rev-vdW-DF2 gives atomic oxygen overlayer on the copper (111) surface (cell cross-section 0.9 nm^2) (remark: the surface itself rearranges; may be far too high, as forms that rebuild the surface were set aside) an E_f per adsorbate at 12.2 nm⁻² (average, referenced to O2(g)) of -1.05 eV.

optB88-vdW//rev-vdW-DF2 predicts that an adlayer of TaCp on Si-terminated TaSi2(10-12) (cell cross-section 1.53 nm^2) (remark: not checked against measurements; the surface itself rearranges; a forced packing, past saturation) has an average formation energy per adsorbate at a coverage of 4.6 nm⁻², relative to bulk Ta and gas-phase CH4 and H2 of 4.93 eV and an average formation energy per adsorbate at a coverage of 5.2 nm⁻², relative to bulk Ta and gas-phase CH4 and H2 of 5.67 eV.